Simulation summary

CCSD(T)//ωB97X-D3(BJ) run on gaseous YCl3, name: yttrium trichloride (remark: not checked against measurements) finished: vertical ionisation energy (VIE) = 11.66 eV, AIE = 10.72 eV, vertical electron affinity (VEA) = 1.40 eV, EA_adiab = 1.55 eV, anion VDE = 1.71 eV
PBE0-D3(BJ)//ωB97X-D3(BJ) run on gaseous RuF(CO)4, name: tetracarbonylfluororuthenium (remark: not checked against measurements) finished: vertical ionisation energy (VIE) = 8.06 eV, AIE = 7.63 eV, vertical electron affinity (VEA) = 1.98 eV, EA_adiab = 2.63 eV, anion VDE = 3.66 eV
r2SCAN-D4//ωB97X-D3(BJ) run on gaseous Nb(NH2)4, name: tetraamidoniobium (remark: not checked against measurements) finished: vertical ionisation energy (VIE) = 6.10 eV, AIE = 5.46 eV
B2GP-PLYP-D3(BJ)//ωB97X-D3(BJ) run on gaseous MoCl2(NCMe), name: (acetonitrile)dichloromolybdenum (remark: not checked against measurements) finished: vertical ionisation energy (VIE) = 8.40 eV, adiabatic ionisation energy to the rearranged cation = 7.54 eV, vertical electron affinity (VEA) = 1.30 eV
ωB97M-V//ωB97X-D3(BJ) run on gaseous InCl(PH3), name: chloro(phosphine)indium (remark: not checked against measurements) finished: vertical ionisation energy (VIE) = 8.90 eV, AIE = 8.30 eV, vertical electron affinity (VEA) = 0.24 eV, EA_adiab = 0.37 eV, anion VDE = 0.46 eV
PBE0-D3(BJ)//ωB97X-D3(BJ) run on gaseous HfH(iPr)3, name: hydridotriisopropylhafnium (remark: not checked against measurements) finished: vertical ionisation energy (VIE) = 8.01 eV, adiabatic ionisation energy to the rearranged cation = 7.19 eV
r2SCAN-D4//ωB97X-D3(BJ) run on gaseous SiEt(NMe2)2, name: bis(dimethylamido)(ethyl)silicon (remark: not checked against measurements) finished: vertical ionisation energy (VIE) = 6.21 eV, AIE = 5.20 eV, vertical electron affinity (VEA) = 0.04 eV, EA_adiab = 0.82 eV, anion VDE = 1.37 eV
B2GP-PLYP-D3(BJ)//ωB97X-D3(BJ) run on gaseous Rh(PF3), name: (trifluorophosphine)rhodium (remark: not checked against measurements) finished: vertical ionisation energy (VIE) = 8.30 eV, AIE = 7.94 eV, vertical electron affinity (VEA) = 1.47 eV, EA_adiab = 1.70 eV, anion VDE = 2.02 eV
ωB97M-V//ωB97X-D3(BJ) run on gaseous Ru(allyl)2(CO)2, name: bis(allyl)dicarbonylruthenium (remark: not checked against measurements) finished: vertical ionisation energy (VIE) = 8.25 eV, AIE = 7.52 eV, AEA with rearrangement upon electron attachment = 0.21 eV, E(neutral) − E(anion) at the rearranged anion geometry = 1.67 eV
PBE0-D3(BJ)//ωB97X-D3(BJ) run on gaseous TaCl4(OAc), name: (acetato)tetrachlorotantalum (remark: not checked against measurements) finished: vertical ionisation energy (VIE) = 10.61 eV, AIE = 9.82 eV, vertical electron affinity (VEA) = 2.03 eV, EA_adiab = 2.27 eV, anion VDE = 2.57 eV
B2GP-PLYP-D3(BJ)//ωB97X-D3(BJ) run on gaseous BMe(NH2)2, name: diamino(methyl)borane finished: vertical ionisation energy (VIE) = 9.21 eV
ωB97M-V//ωB97X-D3(BJ) run on gaseous TaCl5(CO), name: carbonylpentachlorotantalum (remark: not checked against measurements; far from the other functionals) finished: vertical ionisation energy (VIE) = 10.97 eV